Simulation summary

r²SCANh run on Mg8Hg3BeS12 in P1 finished: calculated minimum direct band gap = 3.02 eV, calculated Eg (with SOC) = 3.00 eV, ρ_calc = 3.66 g/cm^3, E_hull (compound itself excluded from the hull) = 50 meV atom⁻¹
r²SCANh run on triclinic ordered Hf0.125Ti0.875O2 in P1, No. 1 finished: calculated minimum direct band gap = 3.73 eV, calculated Eg (with SOC) = 3.73 eV, ρ_calc = 4.88 g/cm^3, E_hull (compound itself excluded from the hull) = 19 meV atom⁻¹
HSE06 hybrid DFT run on trigonal Li2CaO2 in P-3m1, No. 164 finished: calculated minimum direct band gap = 6.65 eV
HSE06 hybrid DFT run on rhombohedral Bi2GeSe4 in R-3m, No. 166 finished: calculated minimum direct band gap = 0.86 eV, calculated Eg (with SOC) = 0.32 eV
HSE06 hybrid DFT run on monoclinic Ag2MgGeS4 in Pc, No. 7 finished: calculated minimum direct band gap = 2.57 eV, calculated Eg (with SOC) = 2.56 eV
HSE06 hybrid DFT run on monoclinic CsTa(PO4)2 in C2/m, No. 12 finished: calculated minimum direct band gap = 5.17 eV, calculated Eg (with SOC) = 5.04 eV, ρ_calc = 4.00 g/cm^3, E_hull (compound itself excluded from the hull) = -28 meV atom⁻¹
HSE06 hybrid DFT run on orthorhombic Ra2Ga2O5 in Pbca, No. 61 finished: calculated minimum direct band gap = 4.29 eV
HSE06 hybrid DFT run on monoclinic Li2Zn2TeO6 in C2/m, No. 12 finished: calculated minimum direct band gap = 4.28 eV